Computed values

[PBEsol+DMFT] hafnium triselenide (space group P21/m), substitutional niobium on the hafnium site (Nb_Hf), 1 in 8: largest persistent d-electron local moment in the paramagnet = 0.140 μ_B, largest instantaneous d-shell moment m_inst = 1.665 μ_B